Simulation summary

When Br substituting for C in Ni3C (space group R-3c) (1 in 8) is calculated with r²SCAN, the a-axis length is 4.675 Å, the lattice parameter c is 12.84 Å, the average distance from the dopant site to its 6 nearest neighbors is 2.233 Å and the atomic volume change ΔΩ/Ω0 is 5.715 %.

When a (0001)-oriented Ta2Mo5 surface (space group R-3m, no. 166) (12.8 Å film) is calculated with r²SCAN, the density of states within about 0.2 eV of the Fermi energy is 0.560 states/eV per atom.

When a (11-20)-oriented Ir2InO6 surface (space group P-31m, no. 162) (10.2 Å film) is calculated with r²SCAN, the work function Φ is 5.78 eV.

When the (11-20) surface of BaTlAs (space group P3m1) (11.5 Å film) is calculated with MGGAC, the E_vac − E_CBM is 2.71 eV.

When Ir4Mg3Si (space group Fmmm, no. 69) is calculated with r²SCAN-L, the theoretical energy gap is 0.00 eV.

We ran vdW-DF3-opt2 on BaRh4Sn6 (space group I-42m) (remark: doubtful: it includes the strain energy of another functional's geometry) and found that its formation energy per atom is -0.54 eV/atom.

When half-Heusler TiIrAs (space group F-43m, no. 216) is calculated with MACE-MPA-0 (machine-learned potential), the G_VRH is 42.72 GPa, the polycrystalline Young's modulus (Hill) is 119.5 GPa, the stiffness matrix element C11 is 256.4 GPa, the stiffness matrix element C12 is 165.0 GPa, the stiffness matrix element C44 is 40.82 GPa and the Poisson's ratio νH in the Hill approximation is 0.398.

We ran PET-OMAD-S (machine-learned potential) on Ta5Nb3N12 (space group Pm, no. 6) and found that its G_VRH is 160.8 GPa, its polycrystalline Young's modulus (Hill) is 413.6 GPa, its highest Γ-point phonon frequency of the simulation cell is 750.8 cm-1, its Poisson's ratio νH in the Hill approximation is 0.286, its aggregate compressional wave velocity VP is 6.850 km/s and its transverse acoustic velocity vT in polycrystalline form is 3.751 km/s.

We ran PET-MAD-S 1.6 (machine-learned potential) on a (10-10)-oriented Pd6Sb2P surface (space group P-62m, no. 189) (12.0 Å film) and found that its γ_surf is 0.89 J/m2.

When the point defect Pb_Al in AgAlS2 (space group P3m1, no. 156) (1 in 9) is calculated with MACE-MPA-0+D3(BJ) (machine-learned potential), the substitution energy E_sub is 2.80 eV.

When hexagonal FeGe (space group P6/mmm) is calculated with PBEsol, the density of states within about 0.4 eV of the Fermi energy is 0.879 states/eV per atom, the spin polarisation of the electronic states near the Fermi level is -55.28 % and the largest local magnetic moment (spin contribution) is 1.333 μB. In experiments on it, the ordered moment is 1.7 μB (hexagonal, for Fe, neutron diffraction).

When a (11-20)-oriented CoNi surface (space group P-6m2, no. 187) (6.1 Å film) is calculated with PBEsol+DMFT, the maximum dynamically screened moment of a d shell in the paramagnetic state is 1.646 μB, the maximum equal-time d-shell moment is 1.885 μB and the quasiparticle mass enhancement is 3.476.